First-principles data

hexagonal lanthanum oxide, H interstitial defect, net magnetization 0 μB (q = +1), 1 μB (q = 0) by r2SCAN (remark: one charge is never the lowest (negative U)) → mass-weighted displacement ΔQ between charge states +1 and 0 2.52 amu^½ Å, maximum displacement of any atom between the q = +1 and q = 0 geometries 0.11 Å
monoclinic zirconia, B incorporated on the O sublattice, Wyckoff 4e, neighbour shell 3 × Zr + 1 × O, d_avg = 2.21 Å by HSE06 → dNN(B–O) at q = +5 1.36 Å, off-centre displacement of the B atom at charge +5 2.47 Å, dNN(B–O) at q = +3 1.48 Å, off-centre displacement of the B atom at charge +3 1.39 Å, dNN(B–O) at q = +1 1.51 Å, off-centre displacement of the B atom at charge +1 1.40 Å
C-decorated Σ11 (113)[1-10] STGB of FCC Cu, interstitial segregant, 4.72 atoms/nm² of boundary by PBEsol + Landauer transport (remark: the same calculation in r2SCAN missed its lab check on pure metals' clean boundaries) → RA_doped − RA_clean 0.452 fΩ m², resistance-area product 0.516 fΩ m², average probability of electron reflection 37.0 %, Landauer conductance per unit cross-sectional area 0.7158 ×10¹⁵ S/m²
amorphous ternary oxide containing indium and gallium in a mole ratio of 1 to 1, O atom (bonded to 4 In at 2.11 to 2.22 Å), defect-free, melt-quenched sample 3 by HSE06 on r²SCAN geometries (remark: such values missed their lab check; a learned potential made the glass) → ¹⁷O quadrupole coupling constant (C_Q) 2.55 MHz
gas-phase dissociative electron attachment e⁻ + SnMeEt → SnMe⁻ + C2H5 by r²SCAN-D4//ωB97X-D3(BJ) (remark: not checked against measurements) → minimum energy thermochemically required for the reaction at 0 K 0.90 eV
niobium arsenide in #109, unsupported 0.69-nm-thick nanosheet with (100) faces, made, 4 layers of atoms, upper face decorated with ordered hydrogen adatoms (2.4 nm⁻²), J ∥ [001], T = 300 K by RPBE on rescaled r²SCAN geometries (remark: not checked against measurements; a slightly lower magnetic state may exist) → ballistic-limit G/W 2.20 G₀/nm, ballistic electrical conductance divided by cross-section area 0.244 ×10¹⁵ S/m², per-area ballistic conductance ratio (G/A)/(G/A)_bulk 11.0, relative conductivity σ/σ_bulk (constant-τ approximation, same τ for both) 10.8
AlN(0001) with 3/4 ML NH2 and 1/4 ML NH3 on the top-layer Al atoms, butanethiol adsorbed, in-plane cell area 1.00 nm² by HSE06-D3(BJ)//r²SCAN+rVV10 (remark: not checked against measurements; the polar slab has an unscreened field) → adsorption energy for molecular (undissociated) adsorption, negative if favorable -0.57 eV
alpha-quartz silica, N interstitial defect, N↑ − N↓ equivalent to 1 μB at q = -2 and 0 μB at q = -3, higher-lying local minimum at q = -3 by r2SCAN (remark: one charge is never the lowest (negative U); an unsure charge correction; one vibration describes it poorly; such barriers missed their lab check, and real ones can be far lower) → classical electron-capture energy barrier from the crossing of the configuration-coordinate curves, initial charge -2 0.53 eV, nonradiative electron capture barrier in the Marcus approximation, charge state -2 before capture 0.24 eV, Marcus-theory energy barrier to hole capture, initial charge -3 1.79 eV
reaction of [In(C2H3O2)(H2O)5]²⁺ with C2H3O2⁻ in water to give [In(C2H3O2)2(H2O)4]⁺ and H2O, ligand, in any protonation state: acetate by r²SCAN-D4/SMD//B3LYP-D4 with no outer waters (remark: the same calculation in ωB97M-V/SMD missed its lab check; the method's mean absolute error on like measurements is 8.8 log units) → decadic logarithm of the complexation constant at 25 °C 11.0
rhodium acetylacetonate Rh(acac)3 on rhodium (111) precovered with silicon at 15.9 atoms/nm², 1.57 nm² cell, acac: acetylacetonate by RPBE//rev-vdW-DF2 (remark: the same calculation in rev-vdW-DF2 missed its lab check on clean surfaces) → adsorption energy, with more negative values meaning stronger binding 0.30 eV
(NH2 + H)/Si(100)-(2×1) with one pair on every dimer and all pairs oriented alike along the row, band of the symmetric N-H stretch of NH2 bonded to Si (3 modes per cell) at the reacting site before the step N-H* + SiMe3(NMe2) → N-SiMe3* + HNMe2, 1.2 nm² per periodic cell by r²SCAN+rVV10 → average length of the stretching bonds 1.014 Å, longitudinal Cartesian force constant between the bonded atoms 41.3 eV/Å²
reactant complex of the gas-phase reaction Si(CH3)3(N(CH3)2) + Si(OH)(OSiH3)3 → Si(OH)(CH3)3 + Si(OSiH3)3(N(CH3)2), singlet; second reactant: a molecular model of a lone silanol; surface modeled: silica by PBE0-D3(BJ)//ωB97X-D3(BJ) (remark: not checked against measurements) → ΔH_298 with respect to the isolated reactants -55.1 kJ mol⁻¹
a 5-layer stack of BN in Ab Ca Ac Ca Ac stacking, sites lettered from the bottom, anions in capitals by HSE06 on r²SCAN+rVV10 geometries (remark: not checked against measurements) → difference in mean electrostatic potential at the atomic sites (layer 2 minus layer 1, counted from the bottom) -89.0 mV, difference in mean electrostatic potential at the atomic sites (layer 3 minus layer 2, counted from the bottom) -0.6 mV, difference in mean electrostatic potential at the atomic sites (layer 4 minus layer 3, counted from the bottom) -0.7 mV, difference in mean electrostatic potential at the atomic sites (layer 5 minus layer 4, counted from the bottom) -22.2 mV
one Al atom on free-standing pristine monolayer 1T-PtS2 by RPBE on r²SCAN+rVV10 geometries (remark: the same calculation in r2SCAN+rVV10 missed its lab check) → E_bind at the most favourable binding site, free-atom reference, positive when bound 3.88 eV, ETS (through-sheet penetration, free atom = 0) -1.19 eV
Ca/Nb co-doped tetragonal ZrO2 (P42/nmc) with 3.12% Ca and 6.25% Nb on the cation sites, fully relaxed Zr29Nb2CaO64 supercell, one special quasi-random structure by r²SCAN+rVV10 (remark: not checked against measurements) → isotropic aggregate bulk modulus, (KV + KR)/2 183 GPa, Hill-averaged shear modulus 64 GPa
an isolated pair of neutral Ag and Os atoms, lowest electronic state found, relative to the separate atoms by scalar-relativistic LDA (remark: not checked against measurements) → energy relative to the separated atoms at R = 0.9 Å 418.6 eV, energy relative to the separated atoms at R = 1 Å 255.0 eV